Simulation summary

otherwise hydrogen-terminated Si(001)-2×1 surface, reaction SiH2Br2(g) → SiH2Br* + Br* (dissociative adsorption) at the two atoms of one dimer (bare Si and bare Si), 2.36 nm² cell by transition-state theory on rev-vdW-DF2//r2SCAN+rVV10 (remark: r2SCAN+rVV10 missed its lab check on barriers) => log10 of the pseudo-first-order rate constant (s⁻¹) for reaction of a free site with the gas at 1 Torr and 400 °C 4.0, log10 of the pseudo-first-order rate constant (s⁻¹) for reaction of a free site with the gas at 1 Torr and 600 °C 3.3, log10 of the pseudo-first-order rate constant (s⁻¹) for reaction of a free site with the gas at 1 Torr and 800 °C 2.9, log10 of the pseudo-first-order rate constant (s⁻¹) for reaction of a free site with the gas at 1 Torr and 1000 °C 2.7
OH-covered amorphous SiO₂ (4.1 nm⁻²), etch step (*O)SiF3 + HCl(g) → *OH + SiClF3(g) (HCl breaking the last Si-O back bond; once the site has reacted with 1 HF), at a site where one Si atom starts bonded to F at 1.56, F at 1.57, F at 1.57, O at 1.59 Å, 1.45 nm² cell by transition-state theory on r2SCAN+rVV10 (remark: this method missed its lab check on barriers; one patch of a glass that a learned potential made; one site of one small amorphous model; the surface is metastable, as it has a lower form) => log10 of the rate of passing over the activation barrier in s⁻¹ per available site, gas reactant at 1 Torr, 25 °C -14.4, log10 of the rate of passing over the activation barrier in s⁻¹ per available site, gas reactant at 1 Torr, 250 °C -7.4, log10 of the rate of passing over the activation barrier in s⁻¹ per available site, gas reactant at 1 Torr, 600 °C -3.5, log10 k (k in s⁻¹) at 25 °C, starting from the adsorbed state -9.7, log10 k (k in s⁻¹) at 250 °C, starting from the adsorbed state -0.5, log10 k (k in s⁻¹) at 600 °C, starting from the adsorbed state 4.4